| Formula | Case | Functional | Remark | Result |
|---|---|---|---|---|
| freestanding HfO2 membrane with (011) faces and 8 cation layers, derived from the polar oIII polymorph (Pca2_1) | polar c axis, F⁻ adsorption on the positive face and H⁺ adsorption on the negative face, 1 of each per 37 Å² surface cell | one-shot HSE06 on r²SCAN+rVV10 orbitals and geometries | not checked against measurements; sensitive to the arrangement of H; the k-mesh can miss a band edge | ionization energy at the positive polar face 8.97 eV; ionization energy (IE) at the face with negative polarization charge 6.41 eV; EA of the positively polarized surface 3.79 eV; EA (negative polar face) 1.23 eV; calculated Eg (counting any surface states) 5.18 eV |
| freestanding Hf0.5Zr0.5O2 membrane with (100) faces and 6 cation layers, derived from the centrosymmetric Pbcn polymorph | bare slab with cations ordered in alternating Hf and Zr planes, Miller indices for a 4.9 × 5.7 × 5.2 Å cell | one-shot HSE06 on r²SCAN+rVV10 orbitals and geometries | not checked against measurements; the k-mesh can miss a band edge | E_vac − E_VBM averaged over both surfaces 8.35 eV; average electron affinity (EA) of the top and bottom surfaces 2.69 eV; calculated Eg (counting any surface states) 5.66 eV |
| free-standing (111) slab of monoclinic (P21/c) ZrO2 with 5 cation layers | 1 × 3 O removed and 1 × 2 N added per 49 Å² of each surface | one-shot HSE06 on r²SCAN+rVV10 orbitals and geometries | this method missed its lab check; the k-mesh can miss a band edge | ionisation potential from the bulk valence band maximum averaged over the two faces 7.32 eV |